Simulation summary

perovskite-phase SrTiO3 with Ba occupying 4 of the Sr sites in 8 formula units, unstressed Cc phase, one quasi-random configuration, a ≤ b ≤ c in the pseudocubic frame
functional: LDA
remark: the same calculation in PBEsol on the r2SCAN+rVV10 structure missed its lab check
optical permittivity along a: 6.40
optical permittivity along b: 6.40
optical permittivity along c: 6.32